{"compound": "amorphous Ga-Zn oxide (Ga:Zn = 1:5)", "system": "Zn atom (bonded to 4 O; 3.34 Å from the defect) at an O vacancy holding one H (charge +1; as H on metal; the missing O was bonded to 2 Ga and 1 Zn; nearest metals Ga at 1.7 Å, Zn at 2.0 Å, Ga at 2.9 Å, Zn at 3.1 Å and Ga at 3.4 Å)", "method": "r2SCAN meta-GGA", "remark": "not checked against measurements; a learned potential made the glass; without the cell's charged background, about 0.2 eV higher per unit of positive charge; with the core hole its sign may differ", "initial-state Zn 1s binding-energy shift (relative to its element's mean in the defect-free film) [eV]": 0.18, "initial-state Zn 1s binding-energy shift (relative to the same atom without the defect) [eV]": 0.05}
{"compound": "amorphous In-Ga-Zn oxide (In:Ga:Zn = 2:1:3)", "system": "Zn atom (bonded to 5 O; 3.26 Å from the defect) at an O vacancy (charge 0; the missing O was bonded to 2 In and 1 Zn; nearest metals Zn at 1.3 Å, In at 2.1 Å, In at 2.2 Å, Ga at 2.9 Å and Ga at 3.0 Å)", "method": "r2SCAN meta-GGA", "remark": "not checked against measurements; a learned potential made the glass; with the core hole its sign may differ", "initial-state Zn 1s binding-energy shift (relative to its element's mean in the defect-free film) [eV]": -0.02, "initial-state Zn 1s binding-energy shift (relative to the same atom without the defect) [eV]": -0.04}
{"compound": "amorphous GaZnO_x (Ga/Zn = 1/1)", "system": "Zn atom (with a share of the trapped electrons; neighbours O at 1.87, 2.13 and 2.18 Å; nearest metal Ga at 2.48 Å; 1.41 Å from the defect) at an O vacancy (charge 0; the missing O was bonded to 1 Ga and 2 Zn; nearest metals Zn at 1.4 Å, Ga at 1.7 Å, Zn at 1.9 Å, Ga at 3.1 Å and Ga at 3.4 Å)", "method": "r2SCAN meta-GGA", "remark": "not checked against measurements; a learned potential made the glass; with the core hole its sign may differ", "initial-state Zn 1s binding-energy shift (relative to its element's mean in the defect-free film) [eV]": 1.11, "initial-state Zn 1s binding-energy shift (relative to the same atom without the defect) [eV]": 1.06}
{"compound": "amorphous InZnO_x (In/Zn = 1/2)", "system": "Zn atom (bonded to 5 O; 3.79 Å from the defect) at an O vacancy (charge +2; the missing O was bonded to 2 In and 2 Zn; nearest metals Zn at 2.1 Å, Zn at 2.3 Å, In at 2.4 Å, In at 2.4 Å and Zn at 2.8 Å)", "method": "r2SCAN meta-GGA", "remark": "not checked against measurements; a learned potential made the glass; includes a lasting rearrangement of the glass; without the cell's charged background, about 0.2 eV higher per unit of positive charge; with the core hole its sign may differ", "initial-state Zn 1s binding-energy shift (relative to its element's mean in the defect-free film) [eV]": -0.19, "initial-state Zn 1s binding-energy shift (relative to the same atom without the defect) [eV]": 0.05}
{"compound": "amorphous phase of InGaZnO₄ (3 K/ps quench)", "system": "Zn atom (bonded to 4 O; 3.70 Å from the defect) at an O vacancy (charge +2; the missing O was bonded to 1 Ga and 2 Zn; nearest metals Zn at 2.2 Å, Ga at 2.7 Å, Zn at 2.8 Å, Zn at 3.0 Å and Ga at 3.5 Å)", "method": "r2SCAN meta-GGA", "remark": "not checked against measurements; a learned potential made the glass; includes a lasting rearrangement of the glass; without the cell's charged background, about 0.2 eV higher per unit of positive charge; with the core hole its sign may differ", "initial-state Zn 1s binding-energy shift (relative to its element's mean in the defect-free film) [eV]": 0.28, "initial-state Zn 1s binding-energy shift (relative to the same atom without the defect) [eV]": 0.28}
{"compound": "amorphous InZnO_x (In/Zn = 1/3)", "system": "Zn atom (bonded to 4 O; 3.34 Å from the defect) at interstitial H (charge -1; as a hydroxyl; nearest metals Zn at 2.5 Å, In at 2.5 Å, Zn at 2.6 Å, In at 2.7 Å and Zn at 2.7 Å)", "method": "r2SCAN meta-GGA", "remark": "not checked against measurements; a learned potential made the glass; it may ionize in a larger cell; metals trap two of the electrons, and in HSE06 such forms are almost never as stable as charge +1; without the cell's charged background, about 0.2 eV higher per unit of positive charge; with the core hole its sign may differ", "initial-state Zn 1s binding-energy shift (relative to its element's mean in the defect-free film) [eV]": 0.31, "initial-state Zn 1s binding-energy shift (relative to the same atom without the defect) [eV]": 0.04}
{"compound": "amorphous GaZnO_x (Ga/Zn = 1/2)", "system": "Zn atom (bonded to 4 O; 3.52 Å from the defect) at interstitial H (charge -1; as H on metal; nearest metals Ga at 1.5 Å, Ga at 2.6 Å, Zn at 2.9 Å, Zn at 3.0 Å and Ga at 3.1 Å)", "method": "r2SCAN meta-GGA", "remark": "not checked against measurements; a learned potential made the glass; usually not the lowest form at this charge; includes a lasting rearrangement of the glass; without the cell's charged background, about 0.2 eV higher per unit of positive charge; with the core hole its sign may differ", "initial-state Zn 1s binding-energy shift (relative to its element's mean in the defect-free film) [eV]": -0.03, "initial-state Zn 1s binding-energy shift (relative to the same atom without the defect) [eV]": -0.05}
{"compound": "amorphous InZnO_x (In/Zn = 1/5)", "system": "Zn atom (bonded to 4 O; 3.56 Å from the defect) at an O vacancy (charge +2; the missing O was bonded to 4 Zn; nearest metals Zn at 2.2 Å, Zn at 2.2 Å, Zn at 2.3 Å, Zn at 2.6 Å and In at 2.9 Å)", "method": "r2SCAN meta-GGA", "remark": "not checked against measurements; a learned potential made the glass; without the cell's charged background, about 0.2 eV higher per unit of positive charge; with the core hole its sign may differ", "initial-state Zn 1s binding-energy shift (relative to its element's mean in the defect-free film) [eV]": 0.12, "initial-state Zn 1s binding-energy shift (relative to the same atom without the defect) [eV]": -0.02}